Relaxed structures from a DFT study of O on Si's site at the 90° Shockley partial in Si (Fd-3m)

They can include metastable forms and reference structures, such as a clean host or a free molecule. Learned potentials proposed many of the starting structures, and made any amorphous part.

The defect in the dipole's cell (OSi575), relaxed in r2SCAN:
576
Lattice="18.8433 -18.9121 -0.0004 21.0148 18.9121 -0.0003 0 0 15.3992" pbc="T T T"
Si 23.084 -12.991 0.047
Si 18.681 -12.196 0.045
Si 25.255 -12.158 0.036
Si 11.942 -9.82 0.036
Si 18.642 -9.838 -0.001
Si 14.18 -9.028 0.002
Si 9.704 -5.783 0.049
Si 30.699 6.036 0.018
Si 28.484 9.875 0.033
Si 15.172 12.163 0.037
Si 21.754 12.211 0.042
Si 17.348 12.988 0.046
Si 21.013 -16.151 0.11
Si 16.616 -15.341 0.108
Si 16.469 -12.984 0.056
Si 7.47 -6.642 0.054
Si 9.695 -3.367 0.07
Si 31.779 -2.923 0.14
Si 5.067 -2.745 0.113
Si 35.443 2.761 0.134
Si 8.647 2.898 0.129
Si 4.344 3.569 0.106
Si 32.967 6.696 0.056
Si 23.969 13.001 0.051
Si 17.256 15.336 0.108
Si 23.872 15.36 0.098
Si 19.428 16.156 0.109
Si 37.963 -0.399 0.203
Si 2.484 0.403 0.202
O 31.632 2.865 0.205
Si 4.74 -0.39 0.266
Si 35.714 0.396 0.271
Si 31.336 -0.655 0.545
Si 9.089 0.62 0.534
Si 29.059 -0.617 1.407
Si 11.359 0.629 1.422
Si 15.743 -0.394 1.686
Si 22.41 -0.385 1.746
Si 18.005 0.396 1.747
Si 24.671 0.405 1.682
Si 26.37 -5.926 1.838
Si 26.428 -3.589 1.795
Si 13.148 -3.47 1.823
Si 19.899 -3.539 1.822
Si 28.641 -2.899 1.775
Si 15.449 -2.739 1.816
Si 22.134 -2.735 1.81
Si 32.11 2.61 1.808
Si 18.28 2.745 1.81
Si 24.941 2.754 1.813
Si 11.775 2.911 1.782
Si 27.234 3.496 1.818
Si 13.989 3.596 1.799
Si 20.514 3.551 1.822
Si 14.052 5.934 1.839
Si 15.301 -9.828 1.931
Si 21.949 -9.842 1.918
Si 28.52 -9.798 1.862
Si 17.532 -9.048 1.919
Si 24.144 -9.037 1.905
Si 30.739 -6.79 1.857
Si 17.562 -6.686 1.874
Si 24.164 -6.694 1.861
Si 19.794 -5.897 1.864
Si 13.085 -5.849 1.88
Si 20.626 5.91 1.862
Si 27.326 5.875 1.867
Si 16.258 6.702 1.862
Si 22.858 6.704 1.873
Si 9.685 6.798 1.858
Si 16.281 9.046 1.906
Si 22.895 9.066 1.917
Si 11.904 9.807 1.862
Si 18.478 9.849 1.917
Si 25.126 9.853 1.93
Si 17.722 -16.142 2.047
Si 19.911 -15.346 2.034
Si 13.106 -13.008 1.984
Si 19.791 -12.991 1.978
Si 15.328 -12.198 1.97
Si 21.987 -12.196 1.966
Si 10.813 -9.019 1.963
Si 10.826 -6.614 1.963
Si 32.922 -5.994 1.97
Si 6.316 -5.879 1.987
Si 32.869 -3.667 2.05
Si 6.244 -3.509 2.026
Si 35.001 -2.779 2.039
Si 8.466 -2.646 2.032
Si 5.439 2.77 2.043
Si 34.266 3.535 2.031
Si 7.567 3.661 2.042
Si 7.507 5.993 1.968
Si 29.577 6.665 1.963
Si 29.597 9.064 1.964
Si 18.445 12.202 1.967
Si 25.105 12.223 1.971
Si 20.641 13.001 1.975
Si 20.539 15.356 2.027
Si 22.735 16.152 2.033
Si 1.417 -0.4 2.123
Si 39.027 0.408 2.124
Si 34.647 -0.437 2.209
Si 5.806 0.423 2.216
Si 8.085 -0.309 2.394
Si 32.38 0.299 2.372
Si 12.373 -0.303 3.417
Si 28.049 0.314 3.401
Si 25.754 -0.396 3.579
Si 14.667 0.406 3.587
Si 29.651 -3.743 3.726
Si 16.551 -3.538 3.747
Si 23.203 -3.528 3.738
Si 18.812 -2.75 3.743
Si 25.425 -2.738 3.712
Si 12.024 -2.644 3.741
Si 19.08 -0.399 3.679
Si 21.335 0.408 3.678
Si 14.995 2.75 3.716
Si 28.409 2.656 3.693
Si 21.597 2.76 3.745
Si 30.755 3.365 3.722
Si 17.217 3.539 3.74
Si 23.855 3.55 3.75
Si 10.771 3.758 3.733
Si 18.641 -9.839 3.849
Si 25.227 -9.823 3.835
Si 20.855 -9.046 3.837
Si 27.423 -9.048 3.789
Si 14.198 -6.665 3.809
Si 20.886 -6.688 3.794
Si 27.426 -6.728 3.767
Si 29.645 -6.048 3.768
Si 16.453 -5.9 3.794
Si 23.1 -5.885 3.781
Si 17.322 5.896 3.782
Si 23.967 5.912 3.79
Si 10.778 6.063 3.771
Si 12.997 6.74 3.769
Si 19.537 6.698 3.793
Si 26.222 6.68 3.803
Si 13.001 9.06 3.79
Si 19.571 9.056 3.838
Si 26.253 9.062 3.849
Si 15.199 9.831 3.837
Si 21.785 9.852 3.848
Si 16.458 -12.986 3.905
Si 23.085 -12.989 3.898
Si 18.673 -12.199 3.895
Si 25.257 -12.156 3.887
Si 11.931 -9.849 3.883
Si 14.17 -9.046 3.851
Si 7.472 -6.644 3.909
Si 9.705 -5.784 3.901
Si 9.695 -3.368 3.921
Si 30.726 5.784 3.858
Si 32.953 6.663 3.898
Si 28.488 9.873 3.892
Si 15.171 12.163 3.891
Si 21.754 12.211 3.894
Si 17.345 12.995 3.898
Si 23.969 13 3.903
Si 21.015 -16.15 3.967
Si 16.573 -15.346 3.958
Si 31.779 -2.885 3.975
Si 5.067 -2.746 3.965
Si 35.383 2.754 3.985
Si 8.646 2.898 3.98
Si 4.346 3.571 3.96
Si 17.248 15.346 3.96
Si 23.871 15.36 3.95
Si 19.422 16.16 3.959
Si 4.741 -0.39 4.119
Si 37.952 -0.395 4.053
Si 2.484 0.404 4.054
Si 35.694 0.395 4.115
Si 31.348 -0.601 4.371
Si 9.089 0.62 4.385
Si 29.071 -0.608 5.259
Si 11.359 0.629 5.272
Si 15.742 -0.396 5.536
Si 24.681 0.406 5.53
Si 26.437 -3.58 5.645
Si 28.652 -2.891 5.626
Si 22.417 -0.384 5.594
Si 18.004 0.395 5.597
Si 11.774 2.91 5.631
Si 27.296 3.48 5.648
Si 13.987 3.597 5.647
Si 28.521 -9.796 5.711
Si 30.738 -6.783 5.706
Si 17.56 -6.69 5.724
Si 24.167 -6.69 5.711
Si 13.084 -5.854 5.73
Si 19.793 -5.899 5.713
Si 26.373 -5.919 5.687
Si 13.148 -3.473 5.673
Si 19.901 -3.54 5.671
Si 15.448 -2.741 5.665
Si 22.138 -2.734 5.659
Si 18.281 2.744 5.661
Si 24.986 2.751 5.653
Si 20.516 3.55 5.674
Si 14.051 5.935 5.689
Si 20.63 5.908 5.712
Si 27.344 5.86 5.717
Si 16.257 6.703 5.712
Si 22.863 6.701 5.722
Si 9.686 6.8 5.708
Si 11.904 9.812 5.711
Si 13.09 -13.018 5.835
Si 19.786 -12.991 5.827
Si 15.317 -12.209 5.823
Si 21.984 -12.196 5.816
Si 15.294 -9.838 5.782
Si 21.948 -9.841 5.767
Si 17.526 -9.053 5.769
Si 10.816 -9.029 5.81
Si 24.144 -9.034 5.755
Si 10.827 -6.622 5.812
Si 32.916 -5.978 5.817
Si 6.317 -5.882 5.839
Si 31.957 2.661 5.816
Si 7.508 5.994 5.818
Si 29.607 6.609 5.791
Si 16.281 9.046 5.756
Si 29.614 9.022 5.802
Si 22.897 9.064 5.767
Si 25.129 9.848 5.78
Si 18.476 9.852 5.766
Si 18.442 12.206 5.816
Si 25.106 12.22 5.821
Si 20.638 13.004 5.824
Si 17.697 -16.14 5.895
Si 19.894 -15.346 5.882
Si 32.855 -3.645 5.893
Si 6.244 -3.51 5.878
Si 34.987 -2.76 5.89
Si 8.465 -2.647 5.883
Si 5.441 2.771 5.894
Si 34.178 3.521 5.877
Si 7.569 3.663 5.893
Si 20.534 15.36 5.877
Si 22.73 16.155 5.882
Si 1.411 -0.398 5.972
Si 39.017 0.411 5.973
Si 34.623 -0.412 6.064
Si 5.807 0.425 6.066
Si 8.086 -0.31 6.245
Si 32.345 0.332 6.234
Si 12.372 -0.305 7.266
Si 28.054 0.319 7.26
Si 25.758 -0.393 7.431
Si 14.665 0.405 7.435
Si 19.083 -0.399 7.527
Si 21.34 0.409 7.525
Si 27.424 -9.045 7.638
Si 20.886 -6.689 7.643
Si 27.428 -6.724 7.617
Si 29.646 -6.043 7.619
Si 16.452 -5.902 7.644
Si 23.1 -5.884 7.631
Si 29.654 -3.736 7.581
Si 16.552 -3.539 7.596
Si 23.205 -3.528 7.587
Si 18.814 -2.75 7.592
Si 25.428 -2.736 7.563
Si 12.024 -2.647 7.589
Si 14.991 2.749 7.563
Si 28.405 2.66 7.583
Si 21.615 2.759 7.588
Si 17.211 3.539 7.585
Si 23.883 3.546 7.588
Si 10.774 3.759 7.583
Si 17.321 5.895 7.63
Si 23.976 5.909 7.638
Si 10.779 6.064 7.62
Si 12.998 6.742 7.618
Si 19.535 6.699 7.639
Si 13.001 9.062 7.638
Si 23.084 -12.989 7.747
Si 18.668 -12.202 7.745
Si 25.256 -12.155 7.736
Si 11.93 -9.853 7.737
Si 18.637 -9.841 7.699
Si 25.227 -9.821 7.684
Si 14.168 -9.049 7.703
Si 20.853 -9.047 7.687
Si 14.197 -6.668 7.659
Si 9.706 -5.79 7.749
Si 30.718 5.789 7.746
Si 26.232 6.672 7.651
Si 19.569 9.057 7.684
Si 26.258 9.054 7.697
Si 15.197 9.837 7.684
Si 28.501 9.845 7.731
Si 21.783 9.854 7.694
Si 15.168 12.171 7.736
Si 21.753 12.213 7.741
Si 17.341 13.002 7.746
Si 23.967 13.002 7.749
Si 21.007 -16.148 7.813
Si 16.541 -15.35 7.808
Si 16.451 -12.989 7.756
Si 7.477 -6.662 7.752
Si 9.695 -3.372 7.769
Si 31.78 -2.872 7.831
Si 5.064 -2.74 7.812
Si 35.338 2.756 7.832
Si 8.649 2.899 7.829
Si 30.736 3.375 7.78
Si 4.341 3.571 7.808
Si 32.949 6.659 7.758
Si 17.24 15.355 7.806
Si 23.87 15.362 7.797
Si 19.417 16.164 7.809
Si 37.943 -0.391 7.903
Si 2.48 0.407 7.902
Si 4.737 -0.386 7.966
Si 35.683 0.401 7.971
Si 31.339 -0.588 8.237
Si 9.091 0.621 8.234
Si 29.065 -0.607 9.121
Si 11.36 0.629 9.121
Si 15.742 -0.396 9.384
Si 22.416 -0.385 9.444
Si 18.003 0.394 9.443
Si 24.679 0.407 9.382
Si 26.372 -5.92 9.538
Si 26.436 -3.581 9.497
Si 13.147 -3.473 9.522
Si 19.901 -3.54 9.52
Si 28.651 -2.891 9.482
Si 15.447 -2.741 9.514
Si 22.138 -2.734 9.508
Si 18.277 2.744 9.503
Si 24.98 2.751 9.513
Si 11.775 2.911 9.482
Si 27.29 3.482 9.527
Si 13.989 3.597 9.497
Si 20.509 3.551 9.507
Si 14.052 5.935 9.537
Si 15.293 -9.838 9.634
Si 21.948 -9.842 9.616
Si 28.521 -9.796 9.56
Si 17.525 -9.054 9.619
Si 24.144 -9.035 9.604
Si 30.738 -6.785 9.555
Si 17.559 -6.691 9.574
Si 24.167 -6.691 9.561
Si 13.084 -5.854 9.579
Si 19.792 -5.899 9.563
Si 20.628 5.909 9.557
Si 27.341 5.862 9.578
Si 16.257 6.704 9.559
Si 22.86 6.703 9.563
Si 9.687 6.8 9.557
Si 16.28 9.047 9.603
Si 22.896 9.066 9.611
Si 11.904 9.811 9.56
Si 18.476 9.853 9.614
Si 25.127 9.852 9.621
Si 17.686 -16.141 9.74
Si 19.887 -15.348 9.728
Si 13.087 -13.019 9.697
Si 19.785 -12.992 9.675
Si 15.314 -12.21 9.677
Si 21.983 -12.197 9.665
Si 10.815 -9.029 9.664
Si 10.827 -6.622 9.662
Si 32.916 -5.978 9.666
Si 6.316 -5.878 9.675
Si 32.855 -3.645 9.744
Si 6.244 -3.507 9.719
Si 34.987 -2.76 9.744
Si 8.466 -2.646 9.729
Si 5.443 2.771 9.74
Si 7.57 3.663 9.741
Si 7.509 5.994 9.666
Si 29.603 6.611 9.671
Si 29.612 9.025 9.664
Si 18.441 12.206 9.662
Si 25.105 12.222 9.665
Si 20.638 13.005 9.672
Si 20.533 15.36 9.724
Si 22.73 16.155 9.73
Si 1.409 -0.397 9.82
Si 39.015 0.412 9.822
Si 34.166 3.521 9.759
Si 34.62 -0.413 9.922
Si 5.807 0.425 9.914
Si 31.94 2.671 9.857
Si 8.086 -0.309 10.093
Si 32.341 0.326 10.111
Si 12.374 -0.302 11.116
Si 28.046 0.322 11.119
Si 25.752 -0.394 11.284
Si 14.668 0.407 11.284
Si 29.652 -3.746 11.432
Si 16.55 -3.538 11.445
Si 23.203 -3.528 11.437
Si 18.811 -2.751 11.44
Si 25.426 -2.738 11.414
Si 12.025 -2.643 11.438
Si 19.078 -0.4 11.375
Si 21.332 0.408 11.372
Si 14.996 2.75 11.413
Si 21.584 2.76 11.427
Si 17.217 3.54 11.435
Si 23.833 3.554 11.417
Si 10.773 3.759 11.432
Si 18.639 -9.841 11.548
Si 25.227 -9.823 11.533
Si 20.854 -9.047 11.536
Si 27.423 -9.048 11.487
Si 14.197 -6.666 11.509
Si 20.885 -6.689 11.492
Si 27.426 -6.728 11.467
Si 29.646 -6.051 11.469
Si 16.452 -5.901 11.493
Si 23.1 -5.885 11.48
Si 28.401 2.662 11.467
Si 17.322 5.896 11.478
Si 23.961 5.916 11.484
Si 10.779 6.063 11.47
Si 12.998 6.74 11.467
Si 19.537 6.699 11.487
Si 26.215 6.688 11.496
Si 13.001 9.06 11.487
Si 19.571 9.057 11.532
Si 26.249 9.068 11.542
Si 15.198 9.834 11.533
Si 21.784 9.852 11.542
Si 16.456 -12.989 11.607
Si 23.085 -12.99 11.595
Si 18.671 -12.201 11.595
Si 25.257 -12.156 11.585
Si 11.93 -9.85 11.59
Si 14.169 -9.047 11.554
Si 7.47 -6.636 11.594
Si 9.705 -5.782 11.596
Si 9.696 -3.367 11.618
Si 30.717 5.787 11.631
Si 32.947 6.661 11.619
Si 28.483 9.884 11.566
Si 15.17 12.167 11.584
Si 21.754 12.212 11.589
Si 17.344 12.996 11.594
Si 23.968 13.001 11.597
Si 23.871 15.361 11.645
Si 21.014 -16.15 11.655
Si 16.55 -15.35 11.664
Si 31.778 -2.887 11.686
Si 5.067 -2.745 11.659
Si 2.484 0.405 11.75
Si 35.349 2.752 11.691
Si 8.648 2.898 11.678
Si 4.345 3.57 11.652
Si 17.247 15.347 11.654
Si 19.421 16.161 11.659
Si 4.74 -0.39 11.814
Si 37.948 -0.393 11.754
Si 35.689 0.396 11.824
Si 30.729 3.373 11.865
Si 31.334 -0.607 12.093
Si 9.09 0.62 12.083
Si 29.057 -0.622 12.97
Si 11.36 0.629 12.971
Si 15.743 -0.394 13.234
Si 24.665 0.406 13.228
Si 26.431 -3.589 13.347
Si 28.647 -2.904 13.332
Si 22.406 -0.386 13.292
Si 18.005 0.396 13.295
Si 24.906 2.758 13.338
Si 11.775 2.911 13.331
Si 27.18 3.506 13.322
Si 13.99 3.596 13.347
Si 28.52 -9.798 13.41
Si 30.739 -6.789 13.406
Si 17.56 -6.688 13.423
Si 24.164 -6.694 13.41
Si 19.793 -5.899 13.412
Si 26.37 -5.926 13.387
Si 13.085 -5.848 13.428
Si 13.148 -3.469 13.371
Si 19.897 -3.54 13.369
Si 15.449 -2.739 13.364
Si 22.132 -2.736 13.356
Si 18.28 2.745 13.357
Si 20.513 3.552 13.366
Si 14.052 5.935 13.387
Si 20.626 5.911 13.409
Si 27.315 5.883 13.419
Si 16.258 6.702 13.409
Si 22.857 6.705 13.416
Si 9.686 6.798 13.407
Si 11.904 9.807 13.41
Si 13.102 -13.012 13.548
Si 19.791 -12.991 13.524
Si 15.326 -12.203 13.527
Si 21.987 -12.196 13.514
Si 15.299 -9.832 13.484
Si 21.948 -9.842 13.466
Si 17.53 -9.051 13.468
Si 10.812 -9.017 13.51
Si 24.144 -9.037 13.453
Si 10.827 -6.613 13.51
Si 32.919 -5.988 13.516
Si 6.315 -5.879 13.531
Si 7.508 5.993 13.516
Si 29.562 6.691 13.48
Si 16.281 9.046 13.452
Si 22.895 9.067 13.463
Si 29.591 9.082 13.494
Si 18.478 9.85 13.463
Si 25.125 9.855 13.474
Si 18.445 12.203 13.511
Si 25.104 12.224 13.517
Si 20.641 13.001 13.521
Si 17.718 -16.143 13.58
Si 19.908 -15.346 13.572
Si 32.863 -3.658 13.594
Si 6.244 -3.508 13.572
Si 35 -2.78 13.596
Si 8.466 -2.646 13.58
Si 5.44 2.77 13.59
Si 34.222 3.528 13.636
Si 7.568 3.662 13.591
Si 20.538 15.357 13.573
Si 22.734 16.152 13.579
Si 1.416 -0.4 13.668
Si 39.025 0.408 13.67
Si 34.648 -0.439 13.777
Si 5.806 0.423 13.764
Si 8.086 -0.309 13.943
Si 32.367 0.248 13.969
Si 32.061 2.596 13.983
Si 12.373 -0.302 14.966
Si 28.005 0.284 14.954
Si 25.721 -0.423 15.13
Si 14.667 0.407 15.135
Si 19.081 -0.397 15.227
Si 21.335 0.411 15.226
Si 28.129 2.613 15.234
Si 27.421 -9.052 15.338
Si 20.882 -6.692 15.342
Si 27.423 -6.734 15.317
Si 29.642 -6.061 15.319
Si 16.458 -5.893 15.343
Si 23.094 -5.893 15.33
Si 29.646 -3.759 15.282
Si 16.554 -3.532 15.295
Si 23.188 -3.54 15.286
Si 25.405 -2.759 15.261
Si 18.814 -2.747 15.291
Si 12.024 -2.644 15.289
Si 14.995 2.75 15.264
Si 21.594 2.762 15.29
Si 17.217 3.54 15.287
Si 23.85 3.556 15.29
Si 10.773 3.758 15.282
Si 17.322 5.896 15.33
Si 23.959 5.918 15.339
Si 10.779 6.063 15.32
Si 12.998 6.739 15.318
Si 19.536 6.699 15.34
Si 13.002 9.059 15.338
Si 25.225 -9.825 15.384
Si 20.855 -9.048 15.386
Si 14.204 -6.652 15.358
Si 26.21 6.69 15.351
Si 19.571 9.057 15.384
Si 26.247 9.069 15.397
Si 15.199 9.831 15.384
Si 21.785 9.852 15.395
